DFT results

We ran DFT-r2SCAN on interstitial O in TaV2C2 (R-3m) (remark: in a cell of 20 atoms) and found that its binding energy (BE) of one additional O atom is 2.87 eV and its lattice volume expansion due to a single oxygen interstitial is 3.9 Å^3.
We ran DFT-r2SCAN on the O_i defect in ordered Hf1.5Zr0.5N (#12) and found that its binding energy (BE) of one additional O atom is 5.43 eV, its lattice volume expansion due to a single oxygen interstitial is -1.5 Å^3 and its Δμ_tot of the cell upon incorporation of a single O atom is 0.00 μB.
We ran DFT-r2SCAN on the O_i defect in BiIn3Te2 (#139) and found that its binding energy (BE) of one additional O atom is 1.43 eV, its lattice volume expansion due to a single oxygen interstitial is 11.3 Å^3 and its Δμ_tot of the cell upon incorporation of a single O atom is 0.00 μB.
When the O_i defect in Zr3Zn3N (#227) is calculated with DFT-PBEsol, the binding energy (BE) of one additional O atom is 5.25 eV, the lattice volume expansion due to a single oxygen interstitial is 0.5 Å^3 and the Δμ_tot of the cell upon incorporation of a single O atom is 0.00 μB.
When the O_i defect in Mg6Zn7 (#166) is calculated with DFT-r2SCAN, the binding energy (BE) of one additional O atom is 4.43 eV, the lattice volume expansion due to a single oxygen interstitial is 6.9 Å^3 and the Δμ_tot of the cell upon incorporation of a single O atom is 0.00 μB.
When interstitial O in Nb14S5 (Pnma) is calculated with DFT-PBEsol, the binding energy (BE) of one additional O atom is 3.28 eV, the lattice volume expansion due to a single oxygen interstitial is 4.9 Å^3 and the Δμ_tot of the cell upon incorporation of a single O atom is 0.00 μB.
When the O_i defect in Gd3Y5O12 (#1) is calculated with DFT-r2SCAN, the binding energy (BE) of one additional O atom is -0.68 eV, the lattice volume expansion due to a single oxygen interstitial is 7.3 Å^3 and the Δμ_tot of the cell upon incorporation of a single O atom is 0.00 μB.
When interstitial O in wurtzite CoO (P63mc) is calculated with r2SCAN+U, the binding energy (BE) of one additional O atom is -0.96 eV, the lattice volume expansion due to a single oxygen interstitial is 0.9 Å^3, the Δμ_tot of the cell upon incorporation of a single O atom is 2 μB and the unsigned volume change induced by one extra oxygen atom is 0.95 Å^3.
When the O_i defect in FeGa (#166) is calculated with DFT-r2SCAN, the binding energy (BE) of one additional O atom is 1.18 eV, the lattice volume expansion due to a single oxygen interstitial is 8.9 Å^3 and the Δμ_tot of the cell upon incorporation of a single O atom is 0.40 μB.
We ran DFT-PBEsol on the O_i defect in Pd9Si2 (#62) and found that its binding energy (BE) of one additional O atom is -0.22 eV, its lattice volume expansion due to a single oxygen interstitial is 10.2 Å^3 and its Δμ_tot of the cell upon incorporation of a single O atom is 0.00 μB.
We ran DFT-r2SCAN on the O_i defect in Pd5Cd2Tl (#139) and found that its binding energy (BE) of one additional O atom is -0.41 eV, its lattice volume expansion due to a single oxygen interstitial is 12.9 Å^3 and its Δμ_tot of the cell upon incorporation of a single O atom is 0.00 μB.
When the O_i defect in CoAl3O6 (#146) is calculated with r2SCAN+U, the binding energy (BE) of one additional O atom is -3.60 eV, the lattice volume expansion due to a single oxygen interstitial is 7.9 Å^3, the Δμ_tot of the cell upon incorporation of a single O atom is 0.00 μB and the unsigned volume change induced by one extra oxygen atom is 7.93 Å^3.
When the O_i defect in BiInO4 (#65) is calculated with DFT-r2SCAN, the binding energy (BE) of one additional O atom is -1.67 eV, the lattice volume expansion due to a single oxygen interstitial is 7.8 Å^3 and the Δμ_tot of the cell upon incorporation of a single O atom is 0.00 μB.
We ran DFT-PBEsol on interstitial O in Zr5Ga2C3 (R-3m) and found that its binding energy (BE) of one additional O atom is 3.59 eV, its lattice volume expansion due to a single oxygen interstitial is 6.6 Å^3 and its Δμ_tot of the cell upon incorporation of a single O atom is 0.00 μB.
When the O_i defect in V5Si3 (#140) is calculated with DFT-r2SCAN, the binding energy (BE) of one additional O atom is 1.72 eV, the lattice volume expansion due to a single oxygen interstitial is 10.0 Å^3 and the Δμ_tot of the cell upon incorporation of a single O atom is 0.00 μB.
When the O_i defect in Ta3Ga2N (#213) is calculated with DFT-r2SCAN, the binding energy (BE) of one additional O atom is 1.40 eV, the lattice volume expansion due to a single oxygen interstitial is 9.9 Å^3 and the Δμ_tot of the cell upon incorporation of a single O atom is 0.00 μB.
When the O_i defect in galaxite (MnAl2O4) is calculated with r2SCAN+U, the binding energy (BE) of one additional O atom is -1.35 eV, the lattice volume expansion due to a single oxygen interstitial is 1.9 Å^3 and the Δμ_tot of the cell upon incorporation of a single O atom is 0.00 μB.
We ran DFT-r2SCAN on the O_i defect in Ta3AlC (#63) and found that its binding energy (BE) of one additional O atom is 2.74 eV, its lattice volume expansion due to a single oxygen interstitial is 7.3 Å^3 and its Δμ_tot of the cell upon incorporation of a single O atom is 0.00 μB.
When the O_i defect in Sc5TaN6 (#12) is calculated with DFT-r2SCAN, the binding energy (BE) of one additional O atom is 0.34 eV, the lattice volume expansion due to a single oxygen interstitial is 13.6 Å^3 and the Δμ_tot of the cell upon incorporation of a single O atom is 0.00 μB.
We ran r2SCAN+rVV10 on interstitial O in MgCd2Se2S (Cmc21) and found that its binding energy (BE) of one additional O atom is 0.78 eV, its lattice volume expansion due to a single oxygen interstitial is 7.9 Å^3 and its Δμ_tot of the cell upon incorporation of a single O atom is 0.00 μB.
We ran DFT-r2SCAN on interstitial O in YSc3O6 (Ia-3) and found that its binding energy (BE) of one additional O atom is -1.29 eV, its lattice volume expansion due to a single oxygen interstitial is 7.7 Å^3 and its Δμ_tot of the cell upon incorporation of a single O atom is 0.00 μB.
When the O_i defect in Ca4Mn2O7 (#64) is calculated with DFT-r2SCAN, the binding energy (BE) of one additional O atom is 2.42 eV, the lattice volume expansion due to a single oxygen interstitial is 0.2 Å^3, the Δμ_tot of the cell upon incorporation of a single O atom is 0.00 μB and the unsigned volume change induced by one extra oxygen atom is 0.17 Å^3.
When interstitial O in Ge3Si13 (P1) is calculated with DFT-r2SCAN (remark: with the framework broken), the binding energy (BE) of one additional O atom is 2.91 eV.
We ran DFT-r2SCAN on the O_i defect in HfTa2N (#129) (remark: with one N atom pushed out of its site, sensitive to the k-mesh, with the framework broken) and found that its binding energy (BE) of one additional O atom is 4.27 eV.
We ran DFT-r2SCAN on the O_i defect in Zr3Ge (#86) and found that its binding energy (BE) of one additional O atom is 5.10 eV, its lattice volume expansion due to a single oxygen interstitial is 6.3 Å^3 and its Δμ_tot of the cell upon incorporation of a single O atom is 0.18 μB.
We ran DFT-r2SCAN on interstitial O in CoAl4 (Cmmm) (remark: with a doubt in its output) and found that its binding energy (BE) of one additional O atom is 3.64 eV.
When the O_i defect in Hf2Ga3 (#43) is calculated with DFT-r2SCAN, the binding energy (BE) of one additional O atom is 2.84 eV, the lattice volume expansion due to a single oxygen interstitial is 10.5 Å^3 and the Δμ_tot of the cell upon incorporation of a single O atom is 0.00 μB.
We ran DFT-r2SCAN on the O_i defect in Ba2Sc2O5 (#55) (remark: may include the filling of a band) and found that its binding energy (BE) of one additional O atom is -0.12 eV.
We ran DFT-r2SCAN on the O_i defect in ordered Cd0.25Zn0.75Se (#215) and found that its binding energy (BE) of one additional O atom is -0.11 eV, its lattice volume expansion due to a single oxygen interstitial is 11.1 Å^3 and its Δμ_tot of the cell upon incorporation of a single O atom is 0.00 μB.
We ran DFT-r2SCAN on the O_i defect in ordered Zr0.25Ti0.75As (#156) (remark: in a cell of 24 atoms) and found that its binding energy (BE) of one additional O atom is 2.02 eV and its lattice volume expansion due to a single oxygen interstitial is 9.8 Å^3.
When the O_i defect in InZr4N3 (#194) is calculated with DFT-r2SCAN, the binding energy (BE) of one additional O atom is 3.13 eV, the lattice volume expansion due to a single oxygen interstitial is 9.8 Å^3 and the Δμ_tot of the cell upon incorporation of a single O atom is 0.00 μB.
We ran DFT-r2SCAN on interstitial O in ErMgAu (P-62m) (remark: 4f moments left out) and found that its binding energy (BE) of one additional O atom is 4.55 eV, its lattice volume expansion due to a single oxygen interstitial is 6.0 Å^3 and its Δμ_tot of the cell upon incorporation of a single O atom is 0.00 μB.